With r2SCAN+rVV10, we obtain for neodymium-doped HfO2 in the polar Pca2_1 phase, Nd on 6.25% of cation sites with compensating V_O on 1.56% of O sites (clamped to the polar phase's (111) plane at 0% biaxial strain, in its own lowest orientation, one quasi-random Hf30Nd2O63 cell) an effective CN of Nd of 6.5, an average bond length of Nd of 2.345 angstrom, an effective CN of Hf of 6.7, an average bond length of Hf of 2.130 angstrom, an effective CN of O of 3.3 and an average bond length of O of 2.134 angstrom.
Calculations on vacancy-compensated Nd-doped ZrO2 in the antipolar Pbca structure, 6.25% Nd on cation sites, 1.56% V_O on O sites (clamped to the polar phase's (111) plane at 0% biaxial strain, in its own lowest orientation, one quasi-random Zr30Nd2O63 cell) with r2SCAN+rVV10 yield an effective CN of Nd of 6.5, an average bond length of Nd of 2.348 angstrom, an effective CN of Zr of 6.7, an average bond length of Zr of 2.148 angstrom, an effective CN of O of 3.4 and an average bond length of O of 2.152 angstrom.